First-principles data

1. 3C-SiC [F-43m, No. 216], B_C, 3C polytype, charge +1, spin 1, about C3v symmetry, nucleus: C with 4 Si at 1.87 to 1.89 Å, 3.08 Å from the atom with the most spin, mean of 3 alike: r2SCAN on HSE06 geometries (remark: the ground state is unsure; in a test radical the isotropic part was over 25% off the all-electron value) isotropic ¹³C hyperfine coupling constant 2.42 MHz, dipolar ¹³C hyperfine coupling constant T (A∥ = a_iso + 2T) 1.68 MHz
2. cubic C [Fd-3m, No. 227], H_i, charge 0, spin 1/2, about D3d symmetry, nucleus: C with 4 C at 1.54 to 1.56 Å, 2.53 Å from the atom with the most spin, mean of 12 alike: r2SCAN on HSE06 geometries (remark: in a test radical the isotropic part was over 25% off the all-electron value) isotropic ¹³C hyperfine coupling constant 6.47 MHz, dipolar ¹³C hyperfine coupling constant T (A∥ = a_iso + 2T) 0.82 MHz